Simulation summary

At the r²SCAN level, monoclinic GaNbO$_4$ (C2/m) (-0.75% uniaxial strain parallel to [100]) shows an energy relative to the unstrained cell of 0.446 meV/atom and a uniaxial stress, positive in tension of -1.298 GPa.
According to r²SCAN, orthorhombic Cu$_2$CdSnS$_2$Se$_2$ (Amm2) has an energy relative to the Fmm2 order of -0.558 meV/atom.
At the r²SCAN level, monoclinic HfTiCSi (Pm) ((100) in-plane biaxial strain of +1%) shows a longest distance from Ti to its first shell of neighbours of 2.409 Å and a strain normal to the (100) plane of -0.504 %.
At the LDA level, Ga (R-3m) (-0.75% biaxial strain in the (0001) plane) shows a density of states within about 0.4 eV of the Fermi level of 0.269 states/eV per atom.
At the MS-B86bl level, monoclinic Ca$_2$FeBiO$_6$ (C2/m) (remark: not the ground state) shows a theoretical band gap of 0.0 eV.
At the MGGAC level, orthorhombic Ge$_2$H$_6$O$_2$S (Cmcm) shows a hole mass (harmonic mean over directions) of 1.697 m_e.
According to vdW-DF2, rhombohedral CdGaBiSe (R3m) has an energy of formation of -0.3 eV/atom.
At the HSE level, rhombohedral Mg$_3$Hg$_2$STe$_4$ (R3m) (uniaxially strained by +3% along [1-100], zero transverse strain) shows a theoretical smallest direct gap of 1.038 eV, an energy relative to the unstrained cell of 5.669 meV/atom and a uniaxial stress, positive in tension of 1.847 GPa.
According to GGA-PBEsol, hexagonal Lu$_3$CuGeS$_7$ (P6$_3$) (P = 10 GPa) has a volume of 17 Å³/atom.
At the DD-r2SCANH level, monoclinic As$_2$SeOBr$_2$ (Pm) shows a theoretical smallest direct gap of 2.459 eV.
At the SevenNet-0 (machine-learned potential) level, cubic Sr$_6$TaS$_8$ (Fm-3m) shows an energy of formation of -1.9 eV/atom.
At the HSEsol level, B2 RhAl (Pm-3m) ((110) in-plane biaxial strain of -2%) shows a density of states within about 0.2 eV of the Fermi level of 0.167 states/eV per atom and a mean Fermi velocity of 8.282 10⁵ m/s.